Computed values

HSE06 on r²SCAN geometries run on InGaZnO4 quenched into the amorphous state at 3 K ps⁻¹, metal with a share of the trapped electrons at an O vacancy holding one H (charge -1; with two electrons trapped on metals) (remark: such values missed their lab check, which had only other elements; a learned potential made the glass; some sites may ionize in a larger cell; some sites include a lasting rearrangement of the glass; most sites are probably less stable than at charge +1) finished: average magnitude of C_Q = e²qQ/h for ¹¹⁵In over 23 sites where the species is In = 267 MHz, lower end of the range of ¹¹⁵In C_Q magnitudes at 23 indium sites = 125 MHz, ¹¹⁵In C_Q magnitude (max. of 23 In sites) = 440 MHz, standard deviation (1σ) of the magnitude of the ¹¹⁵In quadrupolar coupling constant C_Q over 23 In sites = 97 MHz, mean magnitude of the ¹¹⁵In quadrupolar coupling constant C_Q over the 6 sites coordinated by 3 O = 351 MHz, mean magnitude of the ¹¹⁵In quadrupolar coupling constant C_Q over the 6 sites coordinated by 4 O = 254 MHz
r2SCAN meta-GGA run on amorphous In2O3, metal atom (of those within 4 Å) whose 1s level changes most at interstitial H (charge +1) (remark: such values missed their lab check, which had only other elements; a learned potential made the glass; some sites aren't minima in HSE06; some sites include a lasting rearrangement of the glass) finished: average magnitude of C_Q = e²qQ/h for ¹¹⁵In over 29 sites where the species is In = 209 MHz, lower end of the range of ¹¹⁵In C_Q magnitudes at 29 indium sites = 81 MHz, ¹¹⁵In C_Q magnitude (max. of 29 In sites) = 311 MHz, standard deviation (1σ) of the magnitude of the ¹¹⁵In quadrupolar coupling constant C_Q over 29 In sites = 55 MHz, mean magnitude of the ¹¹⁵In quadrupolar coupling constant C_Q over the 13 sites coordinated by 5 O = 224 MHz, mean magnitude of the ¹¹⁵In quadrupolar coupling constant C_Q over the 14 sites coordinated by 6 O = 192 MHz
HSE06 on r²SCAN geometries run on amorphous In-Ga-Zn oxide (In:Ga:Zn = 1:4:1), metal with a share of the trapped electrons at interstitial H (charge -1; with two electrons trapped on metals) (remark: such values missed their lab check, which had only other elements; a learned potential made the glass; some sites may ionize in a larger cell; some sites aren't minima in HSE06; most sites include a lasting rearrangement of the glass; most sites are probably less stable than at charge +1) finished: mean magnitude of the ¹¹⁵In quadrupolar coupling constant C_Q over the 8 sites coordinated by 5 O = 268 MHz
r2SCAN meta-GGA run on amorphous In-Ga-Zn-O (In:Ga:Zn = 2:2:1), metal with a share of the trapped electrons at interstitial H (charge -1; with two electrons trapped on metals) (remark: such values missed their lab check, which had only other elements; a learned potential made the glass; some sites may ionize in a larger cell; some sites aren't minima in HSE06; some sites include a lasting rearrangement of the glass; most sites are probably less stable than at charge +1) finished: average magnitude of C_Q = e²qQ/h for ¹¹⁵In over 40 sites where the species is In = 264 MHz, lower end of the range of ¹¹⁵In C_Q magnitudes at 40 indium sites = 114 MHz, ¹¹⁵In C_Q magnitude (max. of 40 In sites) = 468 MHz, standard deviation (1σ) of the magnitude of the ¹¹⁵In quadrupolar coupling constant C_Q over 40 In sites = 83 MHz, mean magnitude of the ¹¹⁵In quadrupolar coupling constant C_Q over the 19 sites coordinated by 4 O = 268 MHz
HSE06 on r²SCAN geometries run on In-Ga-O in the amorphous phase (In:Ga at. ratio 1:2), metal with a share of the trapped electrons at an O vacancy holding one H (charge -1; with two electrons trapped on metals) (remark: such values missed their lab check, which had only other elements; a learned potential made the glass; some sites may ionize in a larger cell; some sites aren't minima in HSE06; some sites include a lasting rearrangement of the glass; most sites are probably less stable than at charge +1) finished: mean magnitude of the ¹¹⁵In quadrupolar coupling constant C_Q over the 6 sites coordinated by 5 O = 265 MHz
LAK on r²SCAN geometries run on In-Ga-O in the amorphous phase (In:Ga at. ratio 1:1), nearest metal to an H on metal at an O vacancy holding two H (charge 0) (remark: such values missed their lab check, which had only other elements; a learned potential made the glass; some sites include a lasting rearrangement of the glass) finished: average magnitude of C_Q = e²qQ/h for ¹¹⁵In over 7 sites where the species is In = 263 MHz, lower end of the range of ¹¹⁵In C_Q magnitudes at 7 indium sites = 170 MHz, ¹¹⁵In C_Q magnitude (max. of 7 In sites) = 436 MHz, standard deviation (1σ) of the magnitude of the ¹¹⁵In quadrupolar coupling constant C_Q over 7 In sites = 97 MHz
LAK on r²SCAN geometries run on In-Zn-O in the amorphous phase (In:Zn at. ratio 1:2), metal atom (of those within 4 Å) whose 1s level changes most at an O vacancy (charge +2) (remark: such values missed their lab check, which had only other elements; a learned potential made the glass; some sites aren't minima in HSE06; some sites include a lasting rearrangement of the glass) finished: average magnitude of C_Q = e²qQ/h for ¹¹⁵In over 9 sites where the species is In = 244 MHz, lower end of the range of ¹¹⁵In C_Q magnitudes at 9 indium sites = 145 MHz, ¹¹⁵In C_Q magnitude (max. of 9 In sites) = 346 MHz, standard deviation (1σ) of the magnitude of the ¹¹⁵In quadrupolar coupling constant C_Q over 9 In sites = 67 MHz